Y3Pt4As4 (Immm) by PET-OMat-S (machine-learned potential) → formation energy -0.97 eV per atom
Hf5TaVC3 (P3m1), at 3 GPa by DFT-PBEsol → volume 15.2 Å³ per atom